{"formula": "In₃Te₄", "sg": "R3̄m, No. 166", "case": "titanium incorporated on the indium sublattice (site 2 of 2), 1/12 substitution", "xc": "r2SCAN", "remark": "doubtful: it includes the strain energy of another functional's geometry", "substitution energy [eV]": -0.65}
{"formula": "YCuS₂", "sg": "P2₁2₁2₁, No. 19", "case": "antimony incorporated on the sulfur sublattice (site 1 of 2), 1/16 substitution", "xc": "r2SCAN", "substitution energy [eV]": 3.56}
{"formula": "anosovite-type Ta₃N₅", "case": "tin incorporated on the tantalum sublattice (site 2 of 2), 1/18 substitution", "xc": "SevenNet-l3i5+D3(BJ) (machine-learned potential)", "substitution energy [eV]": 3.90}
{"formula": "Cr23C6-type Fe₂₃B₆", "sg": "Fm3̄m, No. 225", "case": "carbon incorporated on the boron sublattice, 1/6 substitution", "xc": "SevenNet-0 (machine-learned potential)", "substitution energy [eV]": 0.89}
{"formula": "Ag₂CuAl₂", "sg": "R3m, No. 160", "case": "nickel incorporated on the copper sublattice, 1/7 substitution", "xc": "r2SCAN", "substitution energy [eV]": -0.16}
{"formula": "Pb₆SSe₂Te₃", "sg": "P3m1, No. 156", "case": "bromine incorporated on the selenium sublattice (site 2 of 2), 1/8 substitution", "xc": "HSE06", "remark": "doubtful", "substitution energy [eV]": 0.19}
{"formula": "ScPt₆Zn", "sg": "P4/mmm, No. 123", "case": "cadmium incorporated on the zinc sublattice, 1/4 substitution", "xc": "PET-OMAD-S (machine-learned potential)", "substitution energy [eV]": 0.61}
{"formula": "RbAuTe", "sg": "P6₃/mmc, No. 194", "case": "iodine incorporated on the tellurium sublattice, 1/8 substitution", "xc": "r2SCAN", "substitution energy [eV]": 0.44}
{"formula": "La₅Si₃O", "sg": "P6₃/mcm, No. 193", "case": "fluorine incorporated on the oxygen sublattice, 1/4 substitution", "xc": "mBEEF", "remark": "doubtful: it includes the strain energy of another functional's geometry", "substitution energy [eV]": 0.26}
{"formula": "InGaZnO₄", "sg": "R3m, No. 160", "case": "lithium incorporated on the gallium sublattice, 1/7 substitution", "xc": "r²SCAN-L", "remark": "doubtful: it includes the strain energy of another functional's geometry", "substitution energy [eV]": 3.20}
{"formula": "TiMoSe₃Te", "sg": "P3m1, No. 156", "case": "phosphorus incorporated on the selenium sublattice (site 2 of 3), 1/12 substitution", "xc": "r²SCAN+rVV10", "substitution energy [eV]": 1.16}
{"formula": "AgCuHgGeS₄", "sg": "I4̄, No. 82", "case": "nickel incorporated on the copper sublattice, 1/4 substitution", "xc": "r2SCAN", "substitution energy [eV]": 0.55}
{"formula": "delta-LiAlO₂", "case": "zinc incorporated on the aluminum sublattice, 1/10 substitution", "xc": "SevenNet-0 (machine-learned potential)", "substitution energy [eV]": 5.18}
{"formula": "TiPtTe₄", "sg": "P3̄m1, No. 164", "case": "antimony incorporated on the tellurium sublattice (next to 3 Ti), 1/16 substitution", "xc": "HSE06+D3(BJ)", "substitution energy [eV]": 0.86}
{"formula": "ordered Zr₀.₇₅Ti₀.₂₅O₂", "sg": "Fmm2, No. 42", "case": "bismuth incorporated on the zirconium sublattice (4-fold site), 1/6 substitution", "xc": "LDA", "remark": "doubtful: it includes the strain energy of another functional's geometry", "substitution energy [eV]": 8.41}
{"formula": "In4NP2As", "sg": "P1", "case": "Pb substituting for In (site 3 of 4), 1 in 16", "xc": "HSE06", "remark": "doubtful: it includes the strain energy of another functional's geometry", "substitution energy [eV]": 1.07}